P<sub>2</sub>Tl in P2<sub>1</sub>/c, monoclinic
functional: r2SCAN with spin–orbit coupling
valence spin splitting: 0.00 meV
valence spin splitting coefficient α: 0.00 eV Å
conduction spin splitting: 0.00 meV
conduction spin splitting coefficient α: 0.00 eV Å

Ba<sub>2</sub>Se<sub>5</sub>TeZn in Cmc2<sub>1</sub>, orthorhombic
functional: r2SCAN with spin–orbit coupling
valence spin splitting: 0.00 meV
conduction spin splitting: 10 meV
conduction spin splitting coefficient α: 0.06 eV Å

FIORa<sub>2</sub> in C2/m, monoclinic
functional: r2SCAN with spin–orbit coupling
valence spin splitting: 0.00 meV
valence spin splitting coefficient α: 0.00 eV Å
conduction spin splitting: 0.00 meV
conduction spin splitting coefficient α: 0.00 eV Å

C11H19Cl2NO3RuS2 in P-1
functional: r2SCAN with spin–orbit coupling
valence spin splitting: 0.00 meV
valence spin splitting coefficient α: 0.00 eV Å
conduction spin splitting: 0.00 meV
conduction spin splitting coefficient α: 0.00 eV Å